Compound  Case  Theory  Remark  Result
Cu (111), bare  reaction [C2F3O2]* + HfCl4 → Cl* + [C2F3O2]HfCl3* at a full inhibitor layer of CF3COOH (bound by CF3COOH → C2O2F3* + ½ H2; 6.1 per nm²), A = 1.48 nm², P = 10 Pa  transition-state theory on rev-vdW-DF2//r2SCAN+rVV10  not checked against measurements; a chelated product may be lower; from a constrained structure, not a true saddle; the top may be a constrained point on the way into the layer; with estimated vibrations  common logarithm of the net per-site reaction rate in s⁻¹ at 150 °C, competition from other reactions ignored -19.6; common logarithm of the net per-site reaction rate in s⁻¹ at 250 °C, competition from other reactions ignored -15.8; common logarithm of the net per-site reaction rate in s⁻¹ at 350 °C, competition from other reactions ignored -13.2
H2/W(110)  -  r2SCAN+rVV10//rev-vdW-DF2  the same calculation in rev-vdW-DF2 missed its lab check on binding energies  harmonic Gibbs free energy of adsorption at 10 Pa and 200 °C 0.38 eV; harmonic Gibbs free energy of adsorption at 10 Pa and 300 °C 0.57 eV; harmonic Gibbs free energy of adsorption at 10 Pa and 400 °C 0.76 eV
a-SiO2 (4.1 OH/nm²)  Si2H6 adsorbed, A = 1.45 nm², P = 10 Pa  transition-state theory on r2SCAN+rVV10  not checked against measurements; one patch of a glass that a learned potential made; the slab has a lower form  log10 of the equilibrium fractional coverage by the intact molecule at 250 °C, ignoring reactions -7.1
acid dissociation equilibrium C2H4N4 ⇌ H⁺ + C2H3N4⁻ in aqueous solution  ligand, in any protonation state: 3-amino-1,2,4-triazole  PBE0-D3(BJ)/SMD//B3LYP-D4 with 12 explicit outer waters  the method's mean absolute error on like measurements is 1.6 log units  pK_a at 25 °C 10.2
Ga2O3 with an amorphous structure  Ga atom (with a share of the trapped electrons; neighbours O at 1.89, 1.89 and 1.92 Å; nearest metal Ga at 2.44 Å; 2.37 Å from the defect) at interstitial H (charge -1; as a hydroxyl; nearest metals Ga at 2.4 Å, Ga at 2.5 Å, Ga at 2.5 Å, Ga at 2.6 Å and Ga at 2.7 Å)  HSE06 ΔSCF on r2SCAN geometries  not checked against measurements; a learned potential made the glass; metals trap two of the electrons, and in HSE06 such forms are almost never as stable as charge +1; includes a lasting rearrangement of the glass; without the cell's charged background, about 0.2 eV higher per unit of positive charge  XPS chemical shift ΔE_b of the Ga 2p level relative to its mean in the defect-free film -0.35 eV
amorphous InGaZnO4 (cooled at 3 K/ps)  O atom (bonded to 2 In and 1 Zn; 3.28 Å from the defect) at an O vacancy holding one H (charge -1; as H on metal; the missing O was bonded to 1 In, 1 Ga and 2 Zn; nearest metals Ga at 1.7 Å, Zn at 1.9 Å, In at 2.4 Å, Zn at 2.5 Å and Ga at 3.5 Å)  DFT-r2SCAN  such values missed their lab check; a learned potential made the glass; it may ionize in a larger cell; metals trap two of the electrons, and in HSE06 such forms are almost never as stable as charge +1  ¹⁷O C_Q 5.54 MHz; EFG asymmetry parameter η 0.62
conversion of NH3* and Cl* to NH2* and HCl* on the mixed Mo–N termination of β-Mo2N(001)  -  harmonic transition-state theory on optB88-vdW//rev-vdW-DF2  the same calculation in rev-vdW-DF2 missed its lab check on barriers  log10 of the reverse rate coefficient in s⁻¹ per surface site at 300 °C, for unit coverages of the reacting species 11.8
isolated Cu adatom on Ta(110) whose top layer contains Pt at a fraction of 1/4  -  r2SCAN+rVV10  the added element's arrangement is assumed  minimum adatom–Pt distance in the ground-state adsorption geometry 2.52 Å; adatom z coordinate at its ground-state site, with the clean surface's topmost atom at z = 0 1.65 Å; Bader charge at the most stable site -0.31 e; size of the adatom's Hirshfeld spin moment at its lowest-energy binding site 0.00 Bohr magnetons